First-principles data

formula & functional & remark & result \\
\hline
a-La$_{2}$O$_{3}$-ZrO$_{2}$-GeO$_{2}$ (molar ratio 36.1:54.4:9.5) & r2SCAN with HSE06's shift & a learned potential made the glass & calculated optical gap E$_{opt}$ from Tauc extrapolation 5.23 eV; index of refraction at 633 nm 2.092 \\
a-HfO$_{2}$-La$_{2}$O$_{3}$-SiO$_{2}$ (molar ratio 45.5:19.8:34.7) & r2SCAN with HSE06's shift & a learned potential made the glass & calculated optical gap E$_{opt}$ from Tauc extrapolation 5.86 eV; index of refraction at 633 nm 1.901 \\
a-La$_{2}$O$_{3}$-PbO (molar ratio 33.3:66.7) & r2SCAN with HSE06's shift & a learned potential made the glass & calculated optical gap E$_{opt}$ from Tauc extrapolation 2.56 eV; index of refraction at 633 nm 2.291 \\
a-Si$_{0.78}$Al$_{0.22}$O$_{0.89}$N$_{0.67}$ & r2SCAN with HSE06's shift & a learned potential made the glass & calculated optical gap E$_{opt}$ from Tauc extrapolation 5.44 eV; index of refraction at 633 nm 1.757 \\
a-Y$_{2}$O$_{3}$-HfO$_{2}$-Ta$_{2}$O$_{5}$ (molar ratio 64:24.6:11.4) & r2SCAN with HSE06's shift & a learned potential made the glass & calculated optical gap E$_{opt}$ from Tauc extrapolation 5.25 eV; index of refraction at 633 nm 2.009 \\
amorphous Si68Al26P6 oxide & r2SCAN with HSE06's shift & a learned potential made the glass & calculated optical gap E$_{opt}$ from Tauc extrapolation 6.90 eV; index of refraction at 633 nm 1.483 \\
a-Al$_{2}$O$_{3}$-HfO$_{2}$-Ta$_{2}$O$_{5}$ (molar ratio 41.6:54:4.4) & r2SCAN with HSE06's shift & a learned potential made the glass & calculated optical gap E$_{opt}$ from Tauc extrapolation 5.48 eV; index of refraction at 633 nm 1.872 \\
a-TiO$_{2}$-La$_{2}$O$_{3}$-Ga$_{2}$O$_{3}$-Bi$_{2}$O$_{3}$ (molar ratio 71.8:12.2:9.6:6.4) & r2SCAN with HSE06's shift & a learned potential made the glass & calculated optical gap E$_{opt}$ from Tauc extrapolation 3.99 eV; index of refraction at 633 nm 2.272 \\
a-Se$_{44}$Te$_{36}$Ge$_{20}$ & r2SCAN with HSE06's shift & a learned potential made the glass; this method failed a lab check: Tauc gap, between like materials & calculated optical gap E$_{opt}$ from Tauc extrapolation 0.974 eV \\
amorphous Hf77Al15Zr8 oxide & r2SCAN with HSE06's shift & a learned potential made the glass & calculated optical gap E$_{opt}$ from Tauc extrapolation 5.46 eV; index of refraction at 633 nm 2.062 \\
a-SiO$_{2}$-HfO$_{2}$-GeO$_{2}$ (32 mol% HfO$_{2}$ and 26 mol% GeO$_{2}$, balance SiO$_{2}$) & r2SCAN with HSE06's shift & a learned potential made the glass & calculated optical gap E$_{opt}$ from Tauc extrapolation 5.83 eV; index of refraction at 633 nm 1.678 \\
a-Al$_{2}$O$_{3}$-SiO$_{2}$-TeO$_{2}$ (molar ratio 11.7:11.2:77.1) & r2SCAN with HSE06's shift & a learned potential made the glass & calculated optical gap E$_{opt}$ from Tauc extrapolation 3.83 eV; index of refraction at 633 nm 1.992 \\
a-Al$_{2}$O$_{3}$-TiO$_{2}$ (molar ratio 90.5:9.5) & r2SCAN with HSE06's shift & a learned potential made the glass & calculated optical gap E$_{opt}$ from Tauc extrapolation 4.37 eV; index of refraction at 633 nm 1.712 \\
amorphous Al53Hf29Si18 oxide & r2SCAN with HSE06's shift & a learned potential made the glass & calculated optical gap E$_{opt}$ from Tauc extrapolation 5.79 eV; index of refraction at 633 nm 1.792 \\
amorphous Ta31Ti27Zr27Y15 oxide & r2SCAN with HSE06's shift & a learned potential made the glass & calculated optical gap E$_{opt}$ from Tauc extrapolation 4.30 eV; index of refraction at 633 nm 2.177 \\
a-Si$_{0.78}$Al$_{0.22}$O$_{1.57}$N$_{0.21}$ & r2SCAN with HSE06's shift & a learned potential made the glass & calculated optical gap E$_{opt}$ from Tauc extrapolation 5.91 eV; index of refraction at 633 nm 1.572 \\